Computed values

Nb2VMn3Al6 (space group Imm2)
functional: HISS
mean atomic volume: 13.3 Å^3/atom

TiNi2Al3 (space group P4/mmm)
functional: DFT (r2SCAN)
density ρ: 5.185 g/cm^3
mean nearest-neighbour distance: 2.532 Å
unit cell dimension a: 2.860 Å
lattice parameter c: 9.642 Å
mean bond length between the Ti site and its 8 nearest neighbours: 2.820 Å

MgGeN2 (space group R-3m)
functional: DFT (PBEsol)
mean atomic volume: 9.5 Å^3/atom

Ba2ErPO6 (space group Fm-3m), [110] axis strained uniaxially by +1.6%
functional: OFR2
magnetization M: 0.30 μB/atom

BaCaPbBi (space group Pmmm)
functional: DFT (r2SCAN)
formation energy per atom: -0.74 eV atom⁻¹

NiCu7 (space group Fm-3m)
functional: DFT (LDA)
D(E) averaged from about 0.2 eV below to about 0.2 eV above EF: 0.333 states/eV per atom

IrPS (space group Pmn21)
functional: DFT (PBEsol)
static dielectric constant κ: 17.4

HfZrSnSe6 (space group P312), -1% equibiaxial strain in (0001)
functional: rVV10
lowest Γ-point phonon frequency excluding acoustic modes (imaginary reported as negative): 33.41 1/cm

Pb2HfOS3 (space group Immm)
functional: DFT (PBEsol)
mh* (harmonic average over directions): 0.264 m₀

VSe (space group P63/mmc), -1.6% biaxial strain in the (0001) plane
functional: TPSS
remark: not the ground state
D(E) averaged from about 0.2 eV below to about 0.2 eV above EF: 0.648 states/eV per atom
Fermi velocity averaged over the Fermi surface: 2.571 10⁵ m/s
spin polarisation of the electronic states near the Fermi level: 40.45 %
maximum atom-resolved spin moment: 2.373 μB

Cr2Ru (space group Fd-3m)
functional: hybrid DFT (HSE06)
calculated bandgap: 0.00 eV

WAl5 (space group R32)
functional: HISS
calculated bandgap: 0.00 eV